First-principles data

GAM run on monoclinic Ag6ZnGa5 (010) (C2/m), 4.4 Å thick layer (remark: doubtful) finished: electronic DOS in a window of about ±0.2 eV centered on the Fermi energy = 0.580 states/eV per atom